Computed values

compound, symmetry, theory, magnetic moment [μB per atom]
Cs2NaNiCl6, P-3m1, r2SCAN+U+rVV10, 0.10